Simulation summary

formula	case	theory	remark	result
interstitial O$_{2}$ molecule in amorphous In-Ga-Zn oxide (In:Ga:Zn = 2:3:1)	at a site beside a void where it rests at charge 0 as a triplet O2 molecule, with O bonded to In at 2.56 Å, and O bonded to no metal	HSE	a learned potential made the glass; not checked against measurements, and a related check on crystals missed; one site in one model	transition level below conduction band (0/-2) 0.67 eV; transition level below conduction band (0/-1) 0.56 eV; transition level below conduction band (-1/-2) 0.77 eV
2-atom Cu nanocluster on W(110) with O occupying threefold hollows in a (2×1) superstructure at 50% of a monolayer	lowest form found, unreacted with the surface	RPBE	the same calculation in r2SCAN+rVV10 missed its lab check	binding energy per atom against isolated adatoms (positive if bound) 0.13 eV; energy to detach one atom as an isolated adatom 0.25 eV; energy per atom relative to the bulk metal 0.59 eV; binding energy per atom against free atoms (positive if bound) 2.45 eV